Relaxed structures from a DFT study of interstitial H near the interface of HfO2/SiO2 on Si(110)

They can include metastable forms and reference structures, such as a clean host or a free molecule. Learned potentials proposed many of the starting structures, and made any amorphous part.

A periodic cell (H9Hf68O260Si244, net moment 1 μB), relaxed in HSE06:
581
Lattice="10.8885 11.549 0 -10.8885 11.549 0 -0.6497 0.8591 35.8661" pbc="T T T"
Si 2.406 5.855 0.182
Si -8.336 9.859 0.246
Si 2.405 17.403 0.182
Si -2.86 5.997 0.286
Si 1.181 7.908 0.326
Si -4.165 7.973 0.257
Si 6.721 7.974 0.272
Si 2.551 9.859 0.251
Si -2.976 10.036 0.339
Si 7.91 10.037 0.346
Si -2.864 17.545 0.297
Si 1.18 19.456 0.329
Si -4.119 15.508 0.363
Si 6.772 15.511 0.361
Si 1.121 3.939 0.544
Si -4.378 11.927 0.524
Si 6.507 11.929 0.531
Si -2.773 13.597 0.524
Si 8.114 13.597 0.53
Si -8.292 13.682 0.476
Si 2.596 13.685 0.477
Si 1.118 15.49 0.548
Si -9.646 11.77 0.573
Si 1.242 11.774 0.564
Si 3.935 5.962 2.087
Si 3.935 17.512 2.082
Si -5.574 7.905 2.172
Si 5.313 7.907 2.19
Si -6.99 9.796 2.206
Si 3.895 9.797 2.223
Si -1.54 5.976 2.273
Si -0.159 7.915 2.287
Si -1.55 9.852 2.268
Si -5.531 15.615 2.28
Si 5.358 15.616 2.277
Si -1.546 17.527 2.285
Si -0.163 19.464 2.292
Si -1.552 21.403 2.277
Si -1.441 2.097 2.429
Si -0.183 4.053 2.448
Si -5.7 11.751 2.395
Si 5.186 11.753 2.404
Si -1.439 13.647 2.422
Si -6.947 13.722 2.381
Si 3.94 13.726 2.383
Si -0.114 0.17 2.465
Si -0.113 11.719 2.453
Si -0.186 15.606 2.451
Si 2.601 5.986 4.115
Si -4.26 7.89 4.143
Si 2.601 17.538 4.11
Si -2.872 5.992 4.201
Si 1.2 7.89 4.207
Si 6.623 7.894 4.167
Si -8.317 9.793 4.165
Si -2.887 9.807 4.204
Si 2.577 9.793 4.196
Si 7.999 9.809 4.216
Si -4.238 11.735 4.231
Si 6.645 11.734 4.243
Si -4.223 15.621 4.229
Si 6.667 15.62 4.226
Si -2.878 17.545 4.215
Si 1.195 19.44 4.213
Si 1.223 4.084 4.301
Si -9.635 11.732 4.32
Si 1.259 11.733 4.303
Si -8.336 13.701 4.268
Si -2.897 13.671 4.254
Si 2.549 13.708 4.269
Si 7.989 13.667 4.261
Si 1.219 15.642 4.304
Si -1.505 5.975 6.116
Si 3.921 5.979 6.095
Si -5.6 7.887 6.069
Si -0.14 7.89 6.141
Si 5.286 7.892 6.101
Si -6.941 9.814 6.071
Si -1.516 9.81 6.132
Si 3.941 9.813 6.125
Si 5.284 11.748 6.146
Si -5.599 11.751 6.132
Si -5.597 15.612 6.135
Si 5.293 15.609 6.131
Si -1.527 17.538 6.142
Si 3.921 17.526 6.088
Si -1.518 2.128 6.18
Si -0.15 4.057 6.206
Si -0.159 11.744 6.153
Si 10.722 11.741 6.179
Si -6.947 13.684 6.156
Si -1.502 13.688 6.161
Si 3.939 13.685 6.156
Si -0.155 15.624 6.21
Si -0.149 19.444 6.153
Si -1.528 21.36 6.151
Si -2.871 5.964 8.01
Si -4.232 7.868 7.967
Si 6.614 7.893 8.034
Si -8.313 9.826 7.974
Si -2.898 9.81 8.048
Si 1.228 11.745 8.024
Si -4.213 11.775 8.025
Si -2.896 17.537 8.048
Si 1.214 4.05 8.13
Si 2.582 5.965 8.063
Si 1.232 7.903 8.052
Si 2.583 9.823 8.057
Si 7.981 9.812 8.073
Si -9.663 11.747 8.055
Si 6.635 11.753 8.063
Si -8.314 13.679 8.071
Si -2.86 13.699 8.084
Si 2.573 13.682 8.07
Si 8.01 13.674 8.113
Si -4.247 15.603 8.062
Si 1.207 15.6 8.137
Si 6.643 15.598 8.058
Si 2.572 17.517 8.052
Si 1.229 19.454 8.062
Si -6.801 9.826 9.748
Si -1.469 5.995 9.886
Si -5.59 7.846 9.862
Si -0.189 11.732 9.862
Si -5.566 11.793 9.926
Si -1.466 17.556 9.909
Si -0.168 23.26 9.926
Si -1.475 2.113 10.029
Si 3.914 5.933 10.03
Si -0.137 7.918 9.955
Si 5.246 7.89 9.951
Si -1.533 9.819 9.967
Si 3.905 9.826 10.021
Si 5.261 11.751 9.966
Si -7.005 13.676 10.02
Si -1.485 13.673 10.012
Si 3.887 13.688 10.02
Si -5.593 15.57 9.997
Si 5.282 15.593 9.983
Si 3.896 17.496 10.014
Si -0.13 19.483 9.98
Si -1.541 21.368 9.995
Si -0.16 4.068 10.055
Si -0.163 15.625 10.069
H -7.613 9.83 11.098
Si -4.19 7.888 11.715
Si 1.12 11.735 11.748
Si -2.813 6.011 11.763
Si 6.701 7.888 11.776
Si -4.236 11.758 11.848
Si 6.66 11.76 11.835
Si 2.359 13.726 11.849
Si -4.044 15.565 11.786
Si 6.822 15.599 11.77
Si -2.821 17.543 11.781
Si 1.243 7.87 11.861
Si -2.861 9.824 11.926
Si -9.824 11.773 11.883
Si 8.046 13.633 11.949
Si -8.521 13.719 11.867
Si 1.168 19.376 11.949
Si 2.542 5.941 11.986
Si 2.516 9.846 11.957
Si 8.044 9.824 11.968
Si -2.796 13.598 11.972
Si 2.546 17.502 11.995
Si 1.021 4.07 12.105
Si 1.023 15.63 12.124
Si -8.714 9.837 12.555
Si 5.368 15.648 13.521
Si -5.51 15.658 13.523
Si -5.489 7.988 13.619
Si -5.763 11.975 13.6
Si 5.14 11.986 13.578
Si -7.048 13.905 13.604
Si 3.829 13.897 13.592
Si 5.38 8.016 13.673
Si 4.089 9.927 13.733
Si -0.141 11.703 13.692
Si -1.622 6.019 13.764
Si 4.074 6.012 13.797
Si -0.083 7.794 13.762
Si -1.408 9.688 13.833
Si -6.777 9.891 13.847
Si -1.708 17.494 13.821
Si 4.079 17.551 13.798
Si -0.163 19.25 13.839
Si -0.268 23.385 13.774
Si -1.381 21.255 13.897
Si -0.486 4.011 14.088
Si -1.674 13.437 14.1
Si 9.072 13.521 14.103
Si -0.469 15.533 14.138
O 1.212 11.829 14.675
O -4.413 8.316 14.817
H 5.868 12.237 14.82
H -5 12.252 14.819
H -2.6 6.21 14.871
O 6.355 8.358 14.95
O -9.958 12.266 14.878
H -2.737 17.636 14.888
O -7.584 14.349 15.129
O 3.293 14.338 15.121
O 0.829 7.821 15.161
O -5.242 15.519 15.19
O 5.635 15.502 15.188
O 0.779 19.108 15.224
O 3.525 5.488 15.292
O -2.107 9.346 15.296
O 3.524 17.031 15.293
O -2.154 20.923 15.321
O 3.854 9.732 15.362
O -2.644 13.019 15.393
O 8.143 13.102 15.429
O -6.703 9.566 15.477
O 0.246 4.28 15.566
O 0.225 15.775 15.642
Si -6.763 15.595 15.841
Si 4.115 15.583 15.843
Si -3.614 9.218 15.886
Si 7.245 9.262 15.941
O 0.583 21.569 15.964
O -4.035 10.78 16.076
O 6.808 10.819 16.111
Si -9.657 11.469 16.227
Si 1.229 11.525 16.249
O 0.41 10.142 16.419
Si 0.968 20.093 16.48
Si 0.919 8.612 16.556
O -8.113 11.314 16.647
Si -3.273 12.119 16.612
Si 7.548 12.171 16.643
Si -7.387 9.885 16.874
Si 3.433 9.914 16.888
O 2.673 11.346 16.934
O 0.49 12.705 17.002
Si -0.124 4.404 17.12
O 2.448 20.211 17.123
O 2.418 8.671 17.161
Si -0.137 16.066 17.178
O -3.775 8.47 17.296
O -1.484 16.959 17.342
O -1.512 5.216 17.366
O 7.144 8.525 17.357
O -6.825 15.47 17.428
O 4.044 15.469 17.432
O -10.368 12.089 17.508
O -4.349 12.95 17.521
O 6.454 12.974 17.55
O -2.105 11.632 17.624
O -0.356 2.94 17.75
O -0.027 7.966 17.666
O 8.715 11.702 17.665
O -0.046 19.761 17.668
O 1.02 5.15 17.982
O -0.467 14.736 18.029
O 1.049 16.842 17.965
O 4.505 9.923 18.099
O -6.414 9.987 18.157
Si 0.463 13.483 18.391
Si 0.494 1.804 18.48
O -3.852 5.854 18.628
O -3.825 17.472 18.632
Si -2.264 5.694 18.689
Si -2.237 17.347 18.696
O -8.937 13.796 19.03
O 1.917 13.868 19.007
O -1.922 7.288 19.086
Hf -4.046 7.914 19.14
Si -4.364 13.344 19.103
Si 6.485 13.362 19.127
O -1.887 18.925 19.127
Si -0.42 7.949 19.21
Hf -4.036 19.516 19.187
Si -0.401 19.63 19.212
O -3.58 14.714 19.334
O 7.292 14.719 19.346
Hf -7.224 15.25 19.34
Hf 3.628 15.282 19.349
Hf -1.769 11.103 19.472
Hf 9.108 11.197 19.517
Si 1.205 5.458 19.581
O -0.119 12.557 19.622
Si 1.245 17.147 19.567
O -6.116 7.935 19.67
O 4.767 7.907 19.661
Si -6.679 9.507 19.694
Si 4.215 9.48 19.651
O -0.206 1.174 19.83
O 2.786 5.515 19.812
O -5.867 13.598 19.756
O 4.985 13.626 19.771
O 2.829 17.151 19.805
O -0.526 9.391 19.939
O -3.194 9.602 19.852
O 7.718 9.658 19.883
O 0.608 18.604 19.93
O 0.533 6.895 19.968
O -3.615 12.153 19.958
O 7.237 12.183 19.996
O -0.524 21.044 19.989
O -1.909 4.97 20.092
O 2.726 9.798 20.13
O -1.901 16.572 20.076
O -8.172 9.815 20.17
O 0.534 4.274 20.452
O 0.564 15.994 20.456
O 4.997 16.34 20.516
O -5.869 16.357 20.468
Hf -3.915 4.555 20.732
O 5.228 10.116 20.735
Hf -3.894 16.114 20.7
O -5.674 10.143 20.778
O -4.194 6.723 20.999
O -4.189 18.286 21.009
Hf 1.608 12.995 21.056
Hf -9.289 13.062 21.129
O -7.872 14.516 21.143
O 2.976 14.503 21.129
Hf 4.499 6.651 21.423
Hf 4.485 18.211 21.424
O -1.846 11.272 21.507
Hf -3.972 10.766 21.596
Hf 6.901 10.762 21.611
O 9.005 11.294 21.56
O 3.172 12.028 21.787
Hf -0.807 4.625 21.921
O -7.729 12.056 21.854
Hf -0.795 16.245 21.916
O 3.089 7.965 22.018
O -10.174 11.232 22.029
O 0.721 11.188 21.97
Hf -6.292 13.655 21.994
Hf 4.573 13.661 21.978
O 3.096 19.536 22.047
O -1.349 7.46 22.089
Hf 2.485 9.992 22.14
O -4.503 14.633 22.053
O 6.375 14.617 22.071
O -1.346 18.997 22.094
Hf -0.894 9.435 22.224
Hf -8.412 10.023 22.173
Hf -0.911 20.99 22.237
O -2.817 5.032 22.515
O -2.82 16.586 22.508
O -3.098 9.216 22.589
O -5.216 12.013 22.632
O 5.646 12.017 22.632
O -3.102 20.753 22.595
O -1.471 2.868 22.721
O -1.432 14.455 22.688
O 3.406 5.577 22.785
Hf -3.154 7.127 22.799
O 1.012 13.694 22.809
O 3.394 17.141 22.794
Hf -3.156 18.673 22.812
O 0.994 2.211 22.867
O 0.516 5.546 22.945
O 0.949 8.777 22.939
O 0.938 20.342 22.947
O 0.519 17.115 22.992
O -5.279 7.399 23.102
O 5.604 7.398 23.102
Hf -0.755 12.436 23.226
Hf 10.128 12.432 23.261
Hf 1.778 6.967 23.437
Hf 1.78 18.542 23.458
O -7.129 14.447 23.734
Hf -3.307 14.472 23.738
O 3.742 14.454 23.717
O -7.104 10.025 23.783
O 3.777 10.017 23.762
Hf 7.554 14.442 23.765
O -1.099 10.502 23.883
O -2.657 12.547 23.852
O 8.222 12.517 23.924
O -1.106 22.04 23.904
O -4.909 16.243 24.45
O 5.968 16.23 24.458
Hf -6.874 16.395 24.53
Hf 4.003 16.398 24.532
Hf -6.008 8.491 24.623
Hf 4.874 8.489 24.624
O -4.602 10.121 24.633
O 6.273 10.125 24.629
Hf -5.913 11.679 24.581
Hf 4.954 11.674 24.577
O -2.563 6.717 24.745
Hf 1.9 13.855 24.729
O 3.329 7.106 24.823
O -4.83 13.426 24.799
O 6.033 13.419 24.816
Hf -8.972 13.85 24.759
O -2.552 18.265 24.752
O 3.335 18.664 24.839
O -10.682 12.691 25.024
O 0.185 12.712 25
O 2.09 4.284 25.271
O 0.685 6.786 25.345
O -7.748 12.328 25.27
O 3.117 12.335 25.25
O 2.082 15.834 25.27
Hf -2.611 10.518 25.408
Hf 8.27 10.547 25.42
O 0.69 18.363 25.365
O -2.936 15.075 25.641
O -2.952 3.514 25.656
Hf -3.748 5.444 26.014
O -5.028 7.084 26.003
O -1.194 9.188 25.98
Hf -3.741 16.996 26.013
O -5.028 18.637 25.998
O -1.217 20.748 26.005
Hf -1.09 7.314 26.105
Hf -1.093 18.877 26.121
O -1.998 12.014 26.457
O 8.908 12.018 26.492
O -6.378 9.231 26.598
O 4.495 9.225 26.593
O -5.621 11.807 26.639
O 5.226 11.803 26.637
O 3.896 5.415 26.655
Hf -4.439 13.896 26.741
O 3.888 16.965 26.659
Hf 1.754 5.678 26.805
Hf 6.429 13.897 26.755
Hf 1.748 17.232 26.808
O -9.278 13.604 26.896
O 1.592 13.605 26.88
Hf -0.103 12.076 27.04
O -3.518 9.84 27.081
O 7.346 9.875 27.088
Hf -10.978 12.072 27.063
O -6.473 14.111 27.209
O 4.401 14.115 27.217
O -2.301 6.127 27.319
O -2.309 17.689 27.331
O -9.146 10.836 27.385
O 1.728 10.839 27.368
Hf -7.628 12.35 27.418
Hf 3.239 12.356 27.409
O -4.655 15.825 27.406
O 6.225 15.826 27.417
Hf -6.433 7.34 27.464
Hf 4.456 7.335 27.462
O 0.15 4.674 27.576
O 2.443 7.545 27.601
O 0.139 16.229 27.573
O 2.444 19.096 27.61
Hf -5.166 10.205 27.917
Hf 5.694 10.211 27.917
O -0.123 7.414 27.969
O -0.123 18.966 27.985
Hf 1.115 9.041 28.264
Hf 1.121 20.591 28.277
Hf -6.483 15.736 28.427
Hf 4.391 15.744 28.431
O -0.413 1.765 28.493
O 2.466 4.559 28.474
O -0.497 10.459 28.479
O -4.046 13.19 28.513
O 6.83 13.157 28.51
O -0.432 13.312 28.471
O 2.451 16.109 28.476
O -0.489 22.007 28.496
Hf 1.047 3.052 28.711
Hf 1.029 14.601 28.697
O -5.548 8.507 28.942
O 5.332 8.506 28.938
Hf -1.117 5.677 28.977
O -6.588 11.439 29.016
O 4.272 11.44 29.014
Hf -1.122 17.23 28.984
O -5.982 17.614 29.033
O 4.895 17.619 29.037
O -8.246 13.385 29.27
O 2.622 13.387 29.264
O -2.629 4.626 29.73
O -2.834 11.302 29.671
O 8.062 11.296 29.697
O -2.635 16.178 29.737
Si -1.367 10.654 29.842
Si -1.358 22.202 29.86
Si -3.566 12.715 29.965
Si 7.314 12.702 29.971
O 0.197 4.352 30.138
O 1.742 8.958 30.069
O 0.189 15.893 30.135
O 1.752 20.51 30.078
O -6.202 14.849 30.325
O 4.676 14.848 30.326
O -1.656 9.191 30.36
O -1.633 20.738 30.38
O -1.161 6.756 30.636
Hf -5.531 7.231 30.642
Hf 5.36 7.23 30.637
Hf -6.774 12.692 30.591
Hf 4.098 12.694 30.587
O 8.328 13.748 30.636
O -2.545 13.75 30.637
O -1.162 18.299 30.648
O -0.457 11.5 30.867
O -4.85 12.465 30.903
O 6.022 12.456 30.899
O -0.445 23.049 30.881
O -3.667 7.575 31.036
O -3.667 19.134 31.027
Si -2.717 3.749 31.073
Si -2.713 15.299 31.079
Si -2.105 7.915 31.21
Si -2.104 19.462 31.219
O -6.895 8.401 31.394
O 3.988 8.398 31.38
Si 2.396 8.49 31.49
Si 2.4 20.042 31.5
O 0.431 2.328 31.645
O 0.43 13.872 31.647
Si 0.053 3.909 31.707
Si 0.053 15.454 31.707
Si -5.69 15.602 31.721
Si 5.192 15.602 31.721
O -6.044 17.149 31.709
O 4.836 17.148 31.71
O 1.796 7.047 31.911
O -4.095 15.454 31.888
O 6.789 15.461 31.88
O 1.797 18.599 31.917
O -1.498 4.09 32.109
O -7.583 11.779 32.126
O 3.295 11.783 32.125
Si -11.097 12.46 32.139
Si -0.216 12.454 32.13
O -1.495 15.64 32.115
O 1.105 4.667 32.666
O 1.993 9.519 32.653
O 1.107 16.216 32.66
O 1.99 21.074 32.659
O -1.896 8.326 32.761
O -6.456 14.666 32.826
O 4.434 14.664 32.828
O -1.91 19.864 32.773
O -1.598 12.662 32.935
O 9.297 12.666 32.944
Si -8.599 11.034 33.137
Si 2.283 11.029 33.135
O -10.01 11.807 33.12
O 0.866 11.791 33.109
Si 1.295 6.203 33.181
Si 1.293 17.75 33.183
O -0.171 6.626 33.676
O -0.173 18.172 33.678
Si -1.304 7.678 34.09
Si -1.306 19.22 34.099
O 2.279 6.417 34.472
Si -1.915 12.702 34.51
Si 8.971 12.701 34.517
Si -6.521 14.614 34.454
Si 4.367 14.615 34.456
O 2.277 17.963 34.474
O -8.133 10.935 34.698
O 2.748 10.932 34.697
O -2.461 6.883 34.887
H -5.707 8.801 34.925
H 5.171 8.803 34.947
O -2.7 11.335 34.903
O 8.182 11.335 34.907
O -2.73 14.043 34.931
O 8.157 14.042 34.937
O -8.061 14.617 34.94
O 2.827 14.624 34.941
O -2.457 18.425 34.905
O -0.628 8.828 35.007
O -5.835 13.247 35.003
O 5.048 13.248 35.01
O -5.762 15.961 34.962
O 5.13 15.962 34.96
O -0.629 20.374 35.01
O -0.499 12.802 35.238
O -0.505 1.246 35.253
H -0.473 4.623 35.273
H -0.476 16.172 35.277
